Computed values

GGA-PBE run on FeB-type titanium monosilicide, substitutional germanium impurity at the silicon site, with 6.25% germanium finished: DOS near EF (about ±0.4 eV) = 0.426 states/eV per atom
GGA-PBEsol run on ZrTiB4 (space group Immm) finished: DOS near EF (about ±0.4 eV) = 0.122 states/eV per atom
SCAN run on hexagonal Rh₃Al (space group P6₃/mmc), neutral missing rhodium atom, 24-atom simulation cell finished: DOS near EF (about ±0.4 eV) = 0.904 states/eV per atom
PBE+rVV10L run on cubic Si₄C₃Ge (space group P4̄3m) (remark: doubtful) finished: DOS near EF (about ±0.4 eV) = 0.118 states/eV per atom
PBE+D3(BJ) run on trigonal Hf₂ZrSe₃Te₃ (space group P3m1) finished: DOS near EF (about ±0.4 eV) = 0.266 states/eV per atom, polycrystalline shear modulus in the Voigt-Reuss-Hill approximation = 23.91 GPa, Young's modulus E in the Hill approximation = 57.64 GPa, c11 = 88.06 GPa, c12 = 17.52 GPa, c13 = 12.19 GPa
GGA-PBE run on trigonal Si₂CGe (space group P3m1), neutral missing germanium atom (site 3 of 3), 36-atom simulation cell finished: DOS near EF (about ±0.4 eV) = 0.171 states/eV per atom
GGA-PBEsol run on ZrSi2-type hafnium disilicide, neutral carbon at an interstitial site, 30-atom simulation cell finished: DOS near EF (about ±0.4 eV) = 0.290 states/eV per atom
RPBE run on MoN (space group P63/mmc), neutral O interstitial, 32-atom cell finished: DOS near EF (about ±0.4 eV) = 0.415 states/eV per atom